At the rev-vdW-DF2 level, the transition state for diffusion of N into the W(110) surface (1.8 N atoms/nm², between its most stable site on the surface and that up to 2.15 Å deep) shows a largest displacement of a host atom of 0.52 Å and a strain energy of the host lattice of 1.58 eV.
At the rev-vdW-DF2 level, Rh(111) with subsurface interstitial N (least strongly bound atom of the N adlayer (10.6 nm⁻², 6 per cell), lowest-energy site at a depth of up to 2.15 Å, other adatoms remaining on the surface) shows a largest displacement of a host atom (in the cell, from all its N atoms together) of 0.76 Å and a strain energy of the host lattice (in the cell, from all its N atoms together) of 2.48 eV.
At the rev-vdW-DF2 level, Ru(0001) with subsurface interstitial C (1.7 C nm⁻², minimum-energy subsurface site no deeper than 2.15 Å) shows a largest displacement of a host atom of 0.26 Å and a strain energy of the host lattice of 1.09 eV.
According to rev-vdW-DF2, the saddle point for H migration into the Si-terminated (011) surface of IrSi (axes b < a < c, 1.3 H atoms/nm², between its most stable site on the surface and that up to 2.15 Å deep) has a largest displacement of a host atom of 0.63 Å and a strain energy of the host lattice of 0.72 eV.
At the rev-vdW-DF2 level, the saddle point for S migration into the Al-terminated (100) surface of RuAl (S coverage 1.4 atoms/nm², between the most stable surface site and the most stable subsurface site up to 2.15 Å deep) (remark: the saddle leads to a state with a displaced host atom) shows a largest displacement of a host atom of 2.56 Å and a strain energy of the host lattice of 4.63 eV.
According to rev-vdW-DF2, the H in-diffusion saddle point for the mixed Al–Sc termination of Al3Sc(111) (10.3 H/nm² (9/cell), weakest-bound adatom, surface ↔ subsurface (≤ 2.15 Å deep), most stable site of each, rest on the surface) (remark: the saddle leads to a state with another adatom moved) has a largest displacement of a host atom (in the cell, from all its H atoms together) of 0.32 Å and a strain energy of the host lattice (in the cell, from all its H atoms together) of 0.86 eV.
According to rev-vdW-DF2, the transition state for diffusion of B into the stepped Mo(321) surface (B areal density 1.8 nm⁻², path endpoints: lowest-energy subsurface sites ≤ 2.15 Å and 2.15–4.3 Å deep) has a largest displacement of a host atom of 0.52 Å and a strain energy of the host lattice of 2.41 eV.
At the rev-vdW-DF2 level, subsurface interstitial F under the Si-terminated CoSi2(111) surface (the most weakly bound atom of an adsorbed layer of 4.0 F atoms/nm² (2 per cell), with the others left on the surface, most stable site 2.58 to 5.16 Å deep) (remark: a whole plane shifted sideways, so it may depend on the slab's size) shows a largest displacement of a host atom (in the cell, from all its F atoms together) of 0.64 Å and a strain energy of the host lattice (in the cell, from all its F atoms together) of 2.76 eV.
At the rev-vdW-DF2 level, subsurface interstitial H under the Ni/Si-terminated NiSi(010) surface (axes b < a < c, 1.7 H atoms/nm², most stable site up to 2.15 Å deep) shows a largest displacement of a host atom of 0.39 Å and a strain energy of the host lattice of 0.27 eV.
According to rev-vdW-DF2, Pt(111) with subsurface interstitial N (least strongly bound atom of the N adlayer (4.2 nm⁻², 2 per cell), lowest-energy site at a depth of up to 2.15 Å, other adatoms remaining on the surface) has a largest displacement of a host atom (in the cell, from all its N atoms together) of 0.31 Å and a strain energy of the host lattice (in the cell, from all its N atoms together) of 1.03 eV.
At the rev-vdW-DF2 level, Si adsorbed on Ir(100) (Si at 1.7 at./nm², strongest binding site) (remark: the real surface reconstructs, unlike this one) shows a largest displacement of a host atom of 0.07 Å and a strain energy of the host lattice of 0.12 eV.
According to rev-vdW-DF2, atomic fluorine occupying a subsurface interstice of aluminum/nickel-terminated NiAl(110) (1.4 F nm⁻², minimum-energy subsurface site no deeper than 2.15 Å) has a largest displacement of a host atom of 0.59 Å and a strain energy of the host lattice of 1.51 eV.